Simulation summary

[HSE] LaHS2 (space group P2_1/m, no. 11) (remark: doubtful): hole effective mass (harmonic mean over directions) = 0.660 m₀
[r²SCAN] Ba2WO5 (space group Pnma), Ag substituting for W, 1 in 4: substitutional energy = 12.9 eV
[r2SCAN+rVV10] CrCl2I (space group Cmcm, no. 63) (remark: not the ground state): density = 3.657 g/cc, mean distance to the closest neighbouring atom = 2.446 Å, a-axis lattice constant = 10.89 Å, lattice parameter b = 6.791 Å, unit-cell parameter c = 6.132 Å, mean separation ⟨d⟩ between chromium and its 4 closest neighbors = 2.353 Å
[revTPSS] WS3 (tungsten(VI) sulfide) (space group P4/nmm, no. 129) (remark: doubtful: it includes the strain energy of another functional's geometry): E_form = 0.0 eV/atom
[PET-OMat-S (machine-learned potential)] Pd3B (space group Pnma, no. 62), Ni substitutional on Pd (14-fold site), 1 in 24: substitutional energy = 0.5 eV
[BEEF-vdW] InIrY2 (space group P4/mmm, no. 123), (110) surface, 7.3 Å film (remark: doubtful: it includes the strain energy of another functional's geometry): surface formation energy = 1.1 J/m^2
[LDA] Sb6S2Se2Te5 (space group C2/m, no. 12) (remark: doubtful: it includes the strain energy of another functional's geometry): E_form = -0.2 eV/atom
[HSE] TlSe-type InKS2: calculated width of the largest electronic gap close to EF = 3.259 eV, calculated occupied-unoccupied gap = 3.259 eV
[PET-MAD-S 1.6 (machine-learned potential)] Y2LaPS2 (space group P1, no. 1): E_form = -2.2 eV/atom
[GFN1-xTB (tight binding)] MgPb7Se8 (space group C2/m): B0 = 86 GPa
[HISS] CsTl2NbTe4 (space group I-42m), (100) surface, 12.3 Å film: ionization energy = 5.7 eV
[HSE12] NaAsS2 (space group C2/c, no. 15), (001) surface, 11.0 Å film: electron affinity χ = 3.6 eV
[r²SCAN] Zn3PdSr4 (space group Pmm2, no. 25), Al substitutional on Zn (site 3 of 3), 1 in 12: substitutional energy = 0.1 eV
[GGA-PBEsol] CuAuRb2Te2 (space group C2/m, no. 12), (100) surface, 8.0 Å film: surface formation energy = 0.1 J/m^2
[GGA-PBEsol] Sc4SiPS2 (space group I-4m2): mean atomic volume = 18 Å³/atom
[WC] FePtO2 (space group R-3m, no. 166), (11-20) surface, 5.6 Å film: E_vac − EF = 4.6 eV
[LDA] GaTi2N (space group P6_3/mmc, no. 194), Bi substitutional on Ti, 1 in 16 (remark: doubtful: it includes the strain energy of another functional's geometry): substitutional energy = 5.6 eV
[r²SCAN] MnCoGe (space group P63/mmc), V substituting for Mn, 25% V (remark: doubtful): density of electronic states g(E) within roughly 0.4 eV on either side of the Fermi level = 0.634 states/eV per atom, electron spin polarization in an energy window around EF = -23.07 %, total spin moment ms of the cell = 10.07 μ_B, highest spin magnetic moment among all atomic sites = 3.434 μ_B
[optB88-vdW] MoP2 (molybdenum diphosphide) (space group Cmc2_1, no. 36): density of electronic states g(E) within roughly 0.4 eV on either side of the Fermi level = 0.181 states/eV per atom
[HSE] TiV2MoSi2 (space group Pm): calculated electronic band gap = 0.0 eV
[r²SCAN] rhombohedral perovskite potassium metaniobate, Mg substitutional on Nb, 25% Mg: a-axis lattice constant = 5.660 Å, unit-cell parameter c = 7.085 Å, doped-site bond distance d_avg, averaged over the 6 nearest neighbours = 2.044 Å, volume change per atom = 0.729 %
[WC] Bi2Pt2O7 (bismuth platinate) (space group Fd-3m, no. 227): calculated width of the largest electronic gap close to EF = 0.649 eV, calculated occupied-unoccupied gap = 0.649 eV
[r²SCAN] TiV4W (space group F-43m), Cr substituting for W, 1 in 4: density of electronic states g(E) within roughly 0.4 eV on either side of the Fermi level = 1.419 states/eV per atom
[GGA-PBEsol] CuZnS2 (space group P-4m2, no. 115): calculated electronic band gap = 0.0 eV